According to transition-state theory on rev-vdW-DF2//r2SCAN+rVV10, the reaction O-H* + MoO2Cl2 → O-MoO2Cl* + HCl at a full inhibitor layer of pivalic acid (bound by tBuCOOH + OH* → C5H9O2* + H2O; 2.8 per nm²) on amorphous SiO2 with 4.1 OH per 100 Å² of surface (10 Pa gas pressure, 1.45 nm² cell) (remark: not checked against measurements; one patch of a glass that a learned potential made; the slab has a lower form; with estimated vibrations) has a log10(net TOF / s⁻¹) at 250 °C, without competing reactions of -2.8, a log10(net TOF / s⁻¹) at 400 °C, without competing reactions of -2.4 and a log10(net TOF / s⁻¹) at 550 °C, without competing reactions of -2.0.